Computed values

According to r2SCAN, the La-Ag-Al compound LaAg$_{2}$Al$_{3}$ (space group P6/mmm) has a net magnetization of 0.00 μB/atom. At the r2SCAN level, the Sr-Ag-Zn compound Sr$_{2}$Ag$_{5}$Zn$_{5}$ (space group Pmmm) shows a net magnetization of 0.00 μB/atom. According to HSE06, La(CN$_{2}$)Cl (space group P2$_{1}$/m) has a net magnetization of 0.00 μB/atom. According to r2SCAN, the Li-Sm-Sn compound LiSmSn (space group P6$_{3}$mc) (remark: 4f moments left out) has a net magnetization of 0.00 μB/atom. At the r²SCAN+U level, Mg$_{2}$MoO$_{4}$ (magnesium molybdenum oxide) (space group P4$_{1}$22) shows a net magnetization of 0.00 μB/atom. At the r²SCANh level, ZnAlAsSe (space group R3m) shows a net magnetization of 0.00 μB/atom. According to r2SCAN, Sc2Rh5ZnB2 (space group P4/mbm) has a net magnetization of 0.00 μB/atom. At the r2SCAN level, the Y-Co-Ga compound Y$_{4}$Co$_{4}$Ga (space group C2/m) (remark: the magnetic order is undecided) shows a net magnetization of 0.37 μB/atom. At the r2SCAN level, Ba$_{3}$Ta$_{2}$O$_{7}$ (barium tantalum oxide) (space group I4/mmm) shows a net magnetization of 0.00 μB/atom. At the r²SCAN+rVV10 level, CsSnS$_{3}$ (cesium tin sulfide) (space group P-1) shows a net magnetization of 0.00 μB/atom. According to r²SCAN+U, Y$_{3}$FeO$_{6}$ (yttrium iron oxide) (space group Cmc2$_{1}$) has a net magnetization of 0.50 μB/atom. According to r2SCAN, Tc$_{2}$Si (technetium silicide) (space group Pnma) has a net magnetization of 0.00 μB/atom. At the r²SCAN+rVV10 level, the Ta-Mo compound Ta$_{7}$Mo (space group P4/mmm) shows a net magnetization of 0.00 μB/atom. According to r²SCAN+rVV10, zinc-blende GaSb (space group F-43m) has a net magnetization of 0.00 μB/atom. At the HSE06 level, MgZn2P2 (space group P-3m1) shows a net magnetization of 0.00 μB/atom. At the PBEsol level, SrSb3O6 (space group R-3) shows a net magnetization of 0.00 μB/atom. According to r2SCAN, gamma-germanium nitride (space group Fd-3m) has a net magnetization of 0.00 μB/atom. At the r²SCAN+rVV10 level, the Li-Sr-Sn compound LiSr$_{3}$Sn (space group Cmcm) shows a net magnetization of 0.00 μB/atom. According to r2SCAN, Sc$_{2}$V$_{4}$O$_{9}$ (scandium vanadium oxide) (space group P-3c1) has a net magnetization of 0.00 μB/atom. At the r2SCAN level, Ba$_{3}$In$_{2}$Te$_{2}$S$_{4}$ (space group Imm2) shows a net magnetization of 0.00 μB/atom. At the HSE06 level, Cu$_{2}$GaAlTe$_{4}$ (copper gallium aluminum telluride) (space group I-4) shows a net magnetization of 0.00 μB/atom. At the r²SCAN+rVV10 level, Li$_{3}$MgGe (lithium magnesium germanide) (space group R3m) shows a net magnetization of 0.00 μB/atom. At the r2SCAN level, the Sm-Co-Ga compound Sm$_{2}$Co$_{3}$Ga$_{9}$ (space group Cmcm) (remark: 4f moments left out) shows a net magnetization of 0.00 μB/atom. At the r2SCAN level, Na2US3 (space group C2/m) (remark: the magnetic order is undecided) shows a net magnetization of 0.33 μB/atom. At the r2SCAN level, AgCuAl$_{2}$Se$_{4}$ (silver copper aluminum selenide) (space group I-4) shows a net magnetization of 0.00 μB/atom. According to r²SCAN+rVV10, TlCuSe2 (space group I-42d) has a net magnetization of 0.00 μB/atom. At the r2SCAN level, W2MnB2 (space group P4/mbm) shows a net magnetization of 0.00 μB/atom. According to vdW-DF-cx, SbTeSe$_{4}$ (space group P2/m) has a net magnetization of 0.00 μB/atom. According to r2SCAN, Er2SiO5 (space group P21/c) (remark: 4f moments left out) has a net magnetization of 0.00 μB/atom. At the r2SCAN level, Y2AsBr2 (space group P-3m1) shows a net magnetization of 0.00 μB/atom. According to B3LYP, ordered CdTe$_{0.25}$Se$_{0.75}$ (space group Pmm2) has a net magnetization of 0.00 μB/atom. At the r2SCAN level, Pb2SnO4 (space group P42/mbc) shows a net magnetization of 0.00 μB/atom.